Computed values

crystal	space group	theory	formation energy [eV/atom]
MgCo6Ge6	P6/mmm	PET-OMat-S (machine-learned potential)	-0.22
SrCr2Co6P5	Pmmn	GGA-PBE	-0.58